Simulation summary

Crystal	System	Functional	Remark	Result
aqueous-phase scission of the silicon–oxygen bond in Si(OSiH3)F2-OSiH3 (a molecular model for SiO2) by HF	6 further explicit waters, etchant at 1 mol/L, associative path	r2SCAN-D4/SMD//B3LYP-D4	this method missed its lab check	ΔG of the reactant complex vs. separated reactants (25 °C) 30.3 kJ mol⁻¹; G_rel of the 1st TS (forming Si–F bond, 25 °C, zero at separated reactants) 31.7 kJ mol⁻¹; Gibbs free energy of the first intermediate (adduct) relative to the separated reactants at 25 °C 2.5 kJ mol⁻¹; Gibbs free energy of TS2 (Si–O bond formation) relative to the separated reactants at 25 °C 34.8 kJ mol⁻¹; relative Gibbs energy of the adduct INT2 (25 °C, separated reactants as zero) 23.1 kJ mol⁻¹; G(TS3, H transfer) − G(isolated reactants) at 25 °C 34.5 kJ mol⁻¹
AcOOH-mediated oxidation of the silicon model compound SiH(SiH3)F–SiH3 at its Si–Si bond in water	3 further explicit waters, etchant at 1 mol/L, multistep oxidation	PBE0-D3(BJ)/SMD//B3LYP-D4	this method missed its lab check	ΔG of the reactant complex vs. separated reactants (25 °C) 23.5 kJ mol⁻¹; G_rel of the 1st TS (Si–O formation with 2-fold H transfer, 25 °C, separated reactants as reference) 38.2 kJ mol⁻¹; G_rel of the intermediate (adduct, 25 °C, separated reactants as reference) 38.1 kJ mol⁻¹; free energy of the second transition state (formation of the Si-O bond, cleavage of the Si-Si and O-O bonds and 2 hydrogen transfers) with respect to the isolated reactants at 25 °C 63.4 kJ mol⁻¹; relative free energy of the product complex (PC) at 25 °C, with the sum of the isolated reactants set to zero -481.8 kJ mol⁻¹
Ga-As hydrolysis step in acidic wet etching of GaAs (modeled by the Ga(OH)2(H2O)-AsH2 cluster) with aqueous H3O⁺	6 further explicit waters, etchant at 1 mol/L, hydrolysis	ωB97M-V/C-PCM//B3LYP-D4	this method missed its lab check; includes the metal's uptake of water; the metal may hold too few waters	ΔG of the reactant complex vs. separated reactants (25 °C) -41.3 kJ mol⁻¹; Gibbs energy of the first transition state relative to the separated reactants (3 H transfers, 25 °C) 58.9 kJ/mol; free energy ΔG of the uncleaved intermediate (no group other than water added to the metal) measured from the separate reactants at 25 °C 7.6 kJ mol⁻¹; relative free energy of the product complex (PC) at 25 °C, with the sum of the isolated reactants set to zero -12.4 kJ mol⁻¹
breaking of the Si-N bond by F⁻(aq) in silicon nitride modeled as the cluster Si(OH)3-NHSiH3	1 further explicit water, etchant at 1 mol/L, associative path	ωB97M-V/SMD//B3LYP-D4	this method missed its lab check; with so few waters the separated reactants lie too high, so the etchant seems too reactive	ΔG of the reactant complex vs. separated reactants (25 °C) -13.4 kJ mol⁻¹; G_rel of the 1st TS (forming Si–F bond, 25 °C, zero at separated reactants) 2.4 kJ mol⁻¹; Gibbs free energy of the first intermediate (adduct) relative to the separated reactants at 25 °C -13.8 kJ mol⁻¹; relative Gibbs energy of the adduct INT2 (25 °C, separated reactants as zero) 33.9 kJ mol⁻¹; relative free energy of the product complex (PC) at 25 °C, with the sum of the isolated reactants set to zero -26.4 kJ mol⁻¹
HF2⁻ attack on Si(SiH3)3–Cl (molecular model of silicon after a halogen etch) in water with rupture of the Si–Cl bond	3 further explicit waters, etchant at 1 mol/L, direct path with no adduct	ωB97M-V/C-PCM//B3LYP-D4	this method missed its lab check	ΔG of the reactant complex vs. separated reactants (25 °C) 24.1 kJ mol⁻¹; relative free energy of the product complex (PC) at 25 °C, with the sum of the isolated reactants set to zero -30.3 kJ mol⁻¹
Si–Si bond cleavage in the silicon cluster model Si(SiH3)F2-SiH3 by HF and H3O⁺ in aqueous solution	3 further explicit waters, etchant at 1 mol/L, its parts already together, associative path	r2SCAN-D4/SMD//B3LYP-D4	this method missed its lab check	ΔG of the reactant complex vs. separated reactants (25 °C) 25.8 kJ mol⁻¹; ΔG‡(TS1) vs. separated reactants (Si–F formation + H transfer, 25 °C) 46.0 kJ mol⁻¹; G_rel of the intermediate (adduct, 25 °C, separated reactants as reference) 41.9 kJ mol⁻¹; ΔG‡ measured from the separated reactants at 25 °C (TS2: Si–Si scission and H transfer) 107.7 kJ mol⁻¹; relative free energy of the product complex (PC) at 25 °C, with the sum of the isolated reactants set to zero -88.4 kJ mol⁻¹
aqueous cleavage of the Si-N bond of Si(OH)3-NH2 (a cluster model of silicon nitride) by water (helped by acetic acid)	3 further explicit waters, etchant at 1 mol/L, associative path	ωB97M-V/SMD//B3LYP-D4	this method missed its lab check	ΔG of the reactant complex vs. separated reactants (25 °C) 5.3 kJ mol⁻¹; ΔG‡(TS1) vs. separated reactants (Si–O formation + H transfer, 25 °C) 17.6 kJ mol⁻¹; G_rel of the intermediate (adduct, 25 °C, separated reactants as reference) -12.0 kJ mol⁻¹; ΔG‡(TS2) with respect to the separated reactants for Si–N bond scission at 25 °C 0.1 kJ mol⁻¹; relative free energy of the product complex (PC) at 25 °C, with the sum of the isolated reactants set to zero -54.5 kJ mol⁻¹
acidic Ge–N hydrolysis of Ge(OH)3-NHGe(OH)3 (oxidized Ge nitride surface cluster) with H3O⁺(aq)	3 further explicit waters, etchant at 1 mol/L, associative path	ωB97M-V/SMD//B3LYP-D4	this method missed its lab check	ΔG of the reactant complex vs. separated reactants (25 °C) 17.9 kJ mol⁻¹; G_rel of the 1st TS (forming Ge–O bond, 25 °C, zero at separated reactants) 26.7 kJ mol⁻¹; G_rel of the intermediate (adduct, 25 °C, separated reactants as reference) 12.9 kJ mol⁻¹; ΔG(TS2, Ge–N cleavage + H transfer) vs. separated reactants at 25 °C 39.0 kJ mol⁻¹; relative free energy of the product complex (PC) at 25 °C, with the sum of the isolated reactants set to zero -19.4 kJ mol⁻¹
aqueous-phase Ge–O bond scission by F⁻ in the Ge(OH)3-OSiH3 model cluster for the oxide of SiGe	3 further explicit waters, etchant at 1 mol/L, associative path	DLPNO-CCSD(T)/CBS//B3LYP-D4 plus ωB97M-V/SMD solvation	this method missed its lab check	ΔG of the reactant complex vs. separated reactants (25 °C) 16.8 kJ mol⁻¹; G_rel of the 1st TS (forming Ge–F bond, 25 °C, zero at separated reactants) 25.5 kJ mol⁻¹; G_rel of the intermediate (adduct, 25 °C, separated reactants as reference) 16.0 kJ mol⁻¹; ΔG‡(TS2) with respect to the separated reactants for Ge–O bond scission at 25 °C 59.9 kJ mol⁻¹; relative free energy of the product complex (PC) at 25 °C, with the sum of the isolated reactants set to zero 30.7 kJ mol⁻¹
the aqueous oxidation of the Ge-Ge bond of Ge(SiH3)2(OH)-GeH3 (a cluster model of SiGe) by H2O2	3 further explicit waters, etchant at 1 mol/L, one-step oxidation	ωB97M-V/SMD//B3LYP-D4	this method missed its lab check	ΔG of the reactant complex vs. separated reactants (25 °C) 20.8 kJ mol⁻¹; relative free energy of the product complex (PC) at 25 °C, with the sum of the isolated reactants set to zero -346.9 kJ mol⁻¹
aqueous cleavage of the Hf-O bond of Hf(OH)3-OZr(OH)3 (a cluster model of doped or mixed HfO2) by OH⁻	3 further explicit waters, etchant at 1 mol/L, hydrolysis	LC-ωPBE-D3(BJ)/SMD//B3LYP-D4	this method missed its lab check; includes the metal's uptake of water; the metal may hold too few waters; forms with a further bridge, which can be much lower, were left out	ΔG of the reactant complex vs. separated reactants (25 °C) -101.8 kJ mol⁻¹; transition-state Gibbs energy with respect to the separated reactants (Hf–O scission, 25 °C) -49.3 kJ mol⁻¹; relative free energy of the product complex (PC) at 25 °C, with the sum of the isolated reactants set to zero -76.9 kJ mol⁻¹
rupture of the silicon–chlorine bond in Si(OSiH3)(OH)2-Cl (a molecular model of SiO2 with residual chlorine) by the OH⁻ ion in aqueous medium	3 further explicit waters, etchant at 1 mol/L, direct path with no adduct	ωB97M-V/SMD//B3LYP-D4	this method missed its lab check	ΔG of the reactant complex vs. separated reactants (25 °C) -30.4 kJ mol⁻¹; Gibbs energy of activation Δ‡G at 25 °C referenced to the separated reactants (Si–O bond making, Si–Cl bond breaking) 14.9 kJ mol⁻¹; relative free energy of the product complex (PC) at 25 °C, with the sum of the isolated reactants set to zero -118.6 kJ mol⁻¹
aqueous cleavage of the Ge-S bond of Ge(OH)3-SGeH3 (a cluster model of sulfur-passivated germanium) by water	3 further explicit waters, in pure water, associative path	ωB97M-V/SMD//B3LYP-D4	this method missed its lab check	ΔG of the reactant complex vs. separated reactants (25 °C) 14.6 kJ mol⁻¹; G_rel of the 1st TS (Ge–O formation with 2-fold H transfer, 25 °C, separated reactants as reference) 72.3 kJ mol⁻¹; G_rel of the intermediate (adduct, 25 °C, separated reactants as reference) 72.0 kJ mol⁻¹; ΔG‡(TS2) with respect to the separated reactants for Ge–S bond scission at 25 °C 90.3 kJ mol⁻¹; relative free energy of the product complex (PC) at 25 °C, with the sum of the isolated reactants set to zero 31.3 kJ mol⁻¹
aqueous cleavage of the Si-O bond of Si(OH)2-O in the ring Si(OH)2O(SiH2O)4 (a cluster model of SiO2) by acid hydrolysis with H3O⁺	3 further explicit waters, etchant at 1 mol/L, associative path	PBE0-D3(BJ)/SMD//B3LYP-D4	this method missed its lab check; probably too high, as the hydronium must stay beside the bond	ΔG of the reactant complex vs. separated reactants (25 °C) 21.7 kJ mol⁻¹; G_rel of the 1st TS (forming Si–O bond, 25 °C, zero at separated reactants) 75.3 kJ mol⁻¹; Gibbs free energy of the first intermediate (adduct) relative to the separated reactants at 25 °C 76.9 kJ mol⁻¹; relative Gibbs energy of TS2 (hydrogen transfer, 25 °C, separated reactants as zero) 86.3 kJ mol⁻¹; relative Gibbs energy of the adduct INT2 (25 °C, separated reactants as zero) 85.1 kJ mol⁻¹; Gibbs energy ΔG at 25 °C of the third TS referenced to the separated reactants (Si–O bond rupture accompanied by 2 hydrogen transfers) 83.9 kJ mol⁻¹
OH⁻-mediated Si–O bond scission in the SiO2 model cluster Si(OH)3-OSiH3 in water	3 further explicit waters, etchant at 1 mol/L, associative path	PBE0-D3(BJ)/SMD//B3LYP-D4	this method missed its lab check	ΔG of the reactant complex vs. separated reactants (25 °C) -21.3 kJ mol⁻¹; ΔG‡(TS1) vs. separated reactants (Si–O formation + H transfer, 25 °C) 42.7 kJ mol⁻¹; G_rel of the intermediate (adduct, 25 °C, separated reactants as reference) 12.9 kJ mol⁻¹; ΔG‡(TS2) with respect to the separated reactants for Si–O bond scission at 25 °C 32.5 kJ mol⁻¹; relative free energy of the product complex (PC) at 25 °C, with the sum of the isolated reactants set to zero -19.1 kJ mol⁻¹
H3PO4-aided attack of water that breaks the Ge–Ge bond of the Ge cluster model Ge(GeH3)(OH)2-GeH3 in the aqueous phase	3 further explicit waters, etchant at 1 mol/L, direct path with no adduct	r2SCAN-D4/SMD//B3LYP-D4	this method missed its lab check	ΔG of the reactant complex vs. separated reactants (25 °C) 4.0 kJ mol⁻¹; ΔG(separated reactants → intermediate) at 25 °C, with the bond cleaved and a new substituent on the central atom 123.4 kJ mol⁻¹; G(TS2, 2 H transfers) − G(separated reactants) at 25 °C 124.6 kJ mol⁻¹; relative free energy of the product complex (PC) at 25 °C, with the sum of the isolated reactants set to zero 3.4 kJ mol⁻¹
the aqueous cleavage of the Si-O bond of Si(SiH3)3-OH (a cluster model of silicon) by F⁻	3 further explicit waters, etchant at 1 mol/L, associative path	LC-ωPBE-D3(BJ)/SMD//B3LYP-D4	this method missed its lab check	ΔG of the reactant complex vs. separated reactants (25 °C) 21.9 kJ mol⁻¹; G_rel of the 1st TS (forming Si–F bond, 25 °C, zero at separated reactants) 55.1 kJ mol⁻¹; G_rel of the intermediate (adduct, 25 °C, separated reactants as reference) 48.4 kJ mol⁻¹; Gibbs free energy of TS2 (Si–O bond cleavage with 2 H transfers) relative to the separated reactants at 25 °C 87.4 kJ mol⁻¹; relative free energy of the product complex (PC) at 25 °C, with the sum of the isolated reactants set to zero 50.3 kJ mol⁻¹
aqueous cleavage of the Si-O bond of Si-OH at a corner of the cube Si8O12, whose other corners bear H (a cluster model of SiO2) by HF	3 further explicit waters, etchant at 1 mol/L, associative path	r2SCAN-D4/SMD//B3LYP-D4	this method missed its lab check	ΔG of the reactant complex vs. separated reactants (25 °C) 17.7 kJ mol⁻¹; G_rel of the intermediate (adduct, 25 °C, separated reactants as reference) 8.8 kJ mol⁻¹; ΔG‡(TS2) with respect to the separated reactants for Si–O bond scission at 25 °C 48.1 kJ mol⁻¹; relative free energy of the product complex (PC) at 25 °C, with the sum of the isolated reactants set to zero 17.9 kJ mol⁻¹
Si-Br cleavage by OH⁻(aq) in SiH3-Br	3 further explicit waters, etchant at 1 mol/L, direct path with no adduct	PBE0-D3(BJ)/SMD//B3LYP-D4	this method missed its lab check	ΔG of the reactant complex vs. separated reactants (25 °C) 31.4 kJ mol⁻¹; relative free energy of the product complex (PC) at 25 °C, with the sum of the isolated reactants set to zero -102.1 kJ mol⁻¹
aqueous cleavage of the Si-O bond of Si(OH)2-O in the ring Si(OH)2O(Si(OH)2O) (a cluster model of strained SiO2) by HF2⁻	3 further explicit waters, etchant at 1 mol/L, associative path	ωB97M-V/SMD//B3LYP-D4	this method missed its lab check	ΔG of the reactant complex vs. separated reactants (25 °C) -5.0 kJ mol⁻¹; G_rel of the 1st TS (forming Si–F bond, 25 °C, zero at separated reactants) 11.6 kJ mol⁻¹; G_rel of the intermediate (adduct, 25 °C, separated reactants as reference) -42.4 kJ mol⁻¹; ΔG(TS2, Si–O cleavage + H transfer) vs. separated reactants at 25 °C -39.2 kJ mol⁻¹; relative free energy of the product complex (PC) at 25 °C, with the sum of the isolated reactants set to zero -100.9 kJ mol⁻¹
the aqueous cleavage of the Si-N bond of Si(CH3)(OH)2-NHSiH3 (a cluster model of SiCN) by HF with H3O⁺	3 further explicit waters, etchant at 1 mol/L, its parts already together, associative path	ωB97M-V/SMD//B3LYP-D4	this method missed its lab check	ΔG of the reactant complex vs. separated reactants (25 °C) 8.7 kJ mol⁻¹; G_rel of the 1st TS (Si–F formation with 2-fold H transfer, 25 °C, separated reactants as reference) 21.0 kJ mol⁻¹; Gibbs free energy of the first intermediate (adduct) relative to the separated reactants at 25 °C -10.3 kJ mol⁻¹; relative Gibbs energy of the adduct INT2 (25 °C, separated reactants as zero) -6.4 kJ mol⁻¹; relative free energy of the product complex (PC) at 25 °C, with the sum of the isolated reactants set to zero -71.1 kJ mol⁻¹
aqueous cleavage of the Si-F bond of Si(OSiH3)3-F (a cluster model of fluorinated SiO2) by NH3	3 further explicit waters, etchant at 1 mol/L, associative path	r2SCAN-D4/SMD//B3LYP-D4	this method missed its lab check	ΔG of the reactant complex vs. separated reactants (25 °C) 33.7 kJ mol⁻¹; G_rel of the 1st TS (forming Si–N bond, 25 °C, zero at separated reactants) 58.3 kJ mol⁻¹; G_rel of the intermediate (adduct, 25 °C, separated reactants as reference) 27.7 kJ mol⁻¹; ΔG‡(TS2) with respect to the separated reactants for Si–F bond scission at 25 °C 86.4 kJ mol⁻¹; relative free energy of the product complex (PC) at 25 °C, with the sum of the isolated reactants set to zero 62.8 kJ mol⁻¹
Al–N bond rupture by aqueous OH⁻ attack on the [Al(OH)3–NH2]⁻ cluster used to model AlN in alkali	3 further explicit waters, etchant at 1 mol/L, hydrolysis	ωB97M-V/C-PCM//B3LYP-D4	this method missed its lab check; continuum solvation is poor at so high a charge; includes the metal's uptake of water; the metal may hold too few waters	ΔG of the reactant complex vs. separated reactants (25 °C) -0.1 kJ mol⁻¹; transition-state Gibbs energy with respect to the separated reactants (Al–N scission, 25 °C) 3.4 kJ mol⁻¹; relative free energy of the product complex (PC) at 25 °C, with the sum of the isolated reactants set to zero -22.6 kJ mol⁻¹
reaction in which H2O2 in water oxidizes the gallium–nitrogen bond of the GaN model cluster GaCl2(H2O)-NH2	3 further explicit waters, etchant at 1 mol/L, multistep oxidation	PBE0-D3(BJ)/SMD//B3LYP-D4	this method missed its lab check; includes the metal's uptake of water; the metal may hold too few waters	ΔG of the reactant complex vs. separated reactants (25 °C) 11.8 kJ mol⁻¹; G_rel of the 1st TS (Ga–O formation with 3-fold H transfer, 25 °C, separated reactants as reference) 58.7 kJ mol⁻¹; G_rel of the intermediate after coordination of a new non-water ligand to the metal and before bond cleavage (25 °C, reference: separated reactants) 21.2 kJ mol⁻¹; Gibbs energy of the second transition state relative to the separated reactants (Ga-O forms, N-O forms, Ga-N breaks and O-O breaks, 25 °C) 158.3 kJ/mol; relative free energy of the product complex (PC) at 25 °C, with the sum of the isolated reactants set to zero -83.8 kJ mol⁻¹
aqueous reaction of the OH⁻ ion with NbO(OH)2-NHNbO(OH)2 (a model cluster for the oxidised surface of niobium nitride) that breaks the Nb–N bond	3 further explicit waters, etchant at 1 mol/L, hydrolysis	ωB97M-V/C-PCM//B3LYP-D4	this method missed its lab check; includes the metal's uptake of water; the metal may hold too few waters; forms with a further bridge, which can be much lower, were left out	ΔG of the reactant complex vs. separated reactants (25 °C) -152.5 kJ mol⁻¹; transition-state Gibbs energy with respect to the separated reactants (Nb–N scission, 25 °C) -90.6 kJ mol⁻¹; relative free energy of the product complex (PC) at 25 °C, with the sum of the isolated reactants set to zero -161.0 kJ mol⁻¹
reaction in which H2O2 in water oxidizes the silicon–germanium bond of the SiGe model cluster Si(GeH3)(OH)2-GeH3	3 further explicit waters, etchant at 1 mol/L, multistep oxidation	ωB97M-V/C-PCM//B3LYP-D4	this method missed its lab check	ΔG of the reactant complex vs. separated reactants (25 °C) 18.2 kJ mol⁻¹; ΔG‡(TS1) vs. separated reactants (Si–O formation + H transfer, 25 °C) 67.5 kJ mol⁻¹; G_rel of the intermediate (adduct, 25 °C, separated reactants as reference) 73.0 kJ mol⁻¹; Gibbs energy of the second transition state relative to the separated reactants (Ge-O forms, Si-Ge breaks, O-O breaks and 2 H transfers, 25 °C) 99.9 kJ/mol; relative free energy of the product complex (PC) at 25 °C, with the sum of the isolated reactants set to zero -453.1 kJ mol⁻¹
the aqueous cleavage of the Ti-N bond of TiF3-NH2 (a cluster model of the oxidised surface of a nitride of Ti) by F⁻	3 further explicit waters, etchant at 1 mol/L, a path on which the metal first binds the new group	LC-ωPBE-D3(BJ)/SMD//B3LYP-D4	this method missed its lab check; includes the metal's uptake of water; the metal may hold too few waters	ΔG of the reactant complex vs. separated reactants (25 °C) -81.5 kJ mol⁻¹; G_rel of the 1st TS (forming Ti–F bond, 25 °C, zero at separated reactants) -55.1 kJ mol⁻¹; G_rel of the intermediate after coordination of a new non-water ligand to the metal and before bond cleavage (25 °C, reference: separated reactants) -117.4 kJ mol⁻¹; ΔG‡(TS2) with respect to the separated reactants for Ti–N bond scission at 25 °C -78.4 kJ mol⁻¹; relative free energy of the product complex (PC) at 25 °C, with the sum of the isolated reactants set to zero -118.0 kJ mol⁻¹
Ge-H cleavage by HF2⁻(aq) in Ge(OH)3-H	3 further explicit waters, etchant at 1 mol/L, associative path	ωB97M-V/C-PCM//B3LYP-D4	this method missed its lab check	ΔG of the reactant complex vs. separated reactants (25 °C) 7.3 kJ mol⁻¹; G_rel of the 1st TS (forming Ge–F bond, 25 °C, zero at separated reactants) 24.9 kJ mol⁻¹; G_rel of the intermediate (adduct, 25 °C, separated reactants as reference) 14.6 kJ mol⁻¹; ΔG(TS2, Ge–H cleavage + H transfer) vs. separated reactants at 25 °C 106.9 kJ mol⁻¹; relative free energy of the product complex (PC) at 25 °C, with the sum of the isolated reactants set to zero -41.2 kJ mol⁻¹
aqueous cleavage of the Si-Si bond of Si(SiH3)(PH2)(OH)-SiH3 (a cluster model of silicon with phosphorus) by HF2⁻	3 further explicit waters, etchant at 1 mol/L, associative path	ωB97M-V/SMD//B3LYP-D4	this method missed its lab check	ΔG of the reactant complex vs. separated reactants (25 °C) 20.2 kJ mol⁻¹; G_rel of the 1st TS (Si–F formation with 2-fold H transfer, 25 °C, separated reactants as reference) 49.6 kJ mol⁻¹; G_rel of the intermediate (adduct, 25 °C, separated reactants as reference) 36.2 kJ mol⁻¹; Gibbs energy at 25 °C of the second activated complex (Si–Si bond scission and 3 hydrogen transfers) taking the separated reactants as zero 72.2 kJ mol⁻¹; relative free energy of the product complex (PC) at 25 °C, with the sum of the isolated reactants set to zero -101.7 kJ mol⁻¹
the aqueous cleavage of the Si-Br bond of SiH2(SiH3)-Br (a cluster model of silicon after a halogen's etch) by HF2⁻	3 further explicit waters, etchant at 1 mol/L, associative path	ωB97M-V/C-PCM//B3LYP-D4	this method missed its lab check	ΔG of the reactant complex vs. separated reactants (25 °C) 35.8 kJ mol⁻¹; G_rel of the intermediate (adduct, 25 °C, separated reactants as reference) -31.9 kJ mol⁻¹; Gibbs energy of the second transition state relative to the separated reactants (Si-O forms and Si-Br breaks, 25 °C) -18.9 kJ/mol; relative free energy of the product complex (PC) at 25 °C, with the sum of the isolated reactants set to zero -51.5 kJ mol⁻¹
aqueous-phase scission of the germanium–tellurium bond in GeH2(OH)-TeGeH3 (a molecular model for GeTe) by H3PO4	3 further explicit waters, etchant at 1 mol/L, direct path with no adduct	ωB97M-V/SMD//B3LYP-D4	this method missed its lab check	ΔG of the reactant complex vs. separated reactants (25 °C) 18.2 kJ mol⁻¹; relative free energy of the product complex (PC) at 25 °C, with the sum of the isolated reactants set to zero 59.0 kJ mol⁻¹
aqueous Si–Si bond cleavage in Si(SiH3)F2-SiH3 (a cluster model of silicon) by H2O with the assistance of H3PO4	3 further explicit waters, etchant at 1 mol/L, associative path	ωB97M-V/SMD//B3LYP-D4	this method missed its lab check	ΔG of the reactant complex vs. separated reactants (25 °C) 16.3 kJ mol⁻¹; ΔG‡(TS1) vs. separated reactants (Si–O formation + H transfer, 25 °C) 58.3 kJ mol⁻¹; G_rel of the intermediate (adduct, 25 °C, separated reactants as reference) 38.4 kJ mol⁻¹; Gibbs energy at 25 °C of the second activated complex (Si–Si bond scission and 2 hydrogen transfers) taking the separated reactants as zero 85.2 kJ mol⁻¹; relative free energy of the product complex (PC) at 25 °C, with the sum of the isolated reactants set to zero -99.9 kJ mol⁻¹